[DFT-r2SCAN] BeCsBr3 (R3m, #160), Cl on the Br site (Cl_{Br}), site fraction 1/27: a = 7.536 Å, c lattice constant = 10.74 Å, mean shortest interatomic distance from the doping site = 1.912 Å, relative change in mean atomic volume = -0.623 %